compound	system	theory	remark	mean electron effective mass [electron masses]	measured
4H-carborundum	+2.4% shear strain between [1-100] and [0001]	HSE	doubtful	0.34	unstrained SiC (4H, P63mc): electron mass 0.4 m_e (per valley with 3 valleys, used for Richardson constant on (0001))